Simulation summary

MACE-MPA-0+D3(BJ) (machine-learned potential) run on LiNbO3-type magnesium titanate in R3c, No. 161, (112̄0) surface, 5.1 Å film finished: surface energy = 1.57 J/m²
WC run on SrRu₂O₆ in P6₃/mcm, No. 193, (101̄1) surface, 4.1 Å film (remark: doubtful: it includes the strain energy of another functional's geometry) finished: surface energy = 0.90 J/m²
DFT-PBEsol run on Sc8C2O in C2/m, (110) surface, 11.2 Å film finished: surface energy = 1.50 J/m²
r2SCAN+SOC run on Ba₃AuAg₃ in C2/m, No. 12, (100) surface, 11.2 Å film (remark: doubtful: it includes the strain energy of another functional's geometry) finished: surface energy = 0.49 J/m²